Calculated properties

Task: estimate the PBEsol result for Ti_La (8-fold site) in monoclinic La2SiO5 (1 out of 8) (remark: doubtful: two programs disagree under PBEsol).
Answer: maximum atom-resolved spin moment 0.621 μ_B

Task: estimate the r2SCAN+SOC result for the PdRbCsSe2 (1 0 0) surface (Imm2, No. 44) (7.6 Å thick layer) (remark: doubtful: it includes the strain energy of another functional's geometry).
Answer: surface formation energy 0.59 J/m2

Task: estimate the r2SCAN+rVV10 result for the BiKSSe (11-20) surface (R3m, No. 160) (10.4 Å thick layer).
Answer: surface formation energy 0.56 J/m2

Task: estimate the HSE06 result for the (001) surface of CsTl4I5 (Immm) (12.5 Å film).
Answer: E_vac − E_CBM 2.36 eV

Q: What does PET-OMat-S (machine-learned potential) give for Zn4Cd2STe2Se3 (Cm, No. 8)?
A: The average volume per atom is 27.0 Å³/atom.

Task: estimate the r2SCAN result for Pt substituting for Ag (12-fold site) in Ag2Cu3Al5 (Cm) (25% Pt).
Answer: D(E) averaged from about 0.4 eV below to about 0.4 eV above EF 0.229 states/eV per atom

Task: estimate the PET-OMat-S (machine-learned potential) result for Li_i (q = 0) in ordered Zr0.5Ti0.5Ge2O6 (C2, No. 5) (vs. pure elements, 36 atoms/cell) (remark: doubtful).
Answer: formation energy E_f -2.30 eV

Q: What does r2SCAN give for Cd_Ta in M-TaYO4 (C2/c, No. 15) (1 out of 4)?
A: The unit cell dimension a is 7.053 Å, the cell length b is 11.04 Å, the lattice constant c is 5.180 Å, the average distance from the impurity site to the 4 nearest atoms is 2.165 Å and the change in average atomic volume is 2.946 %.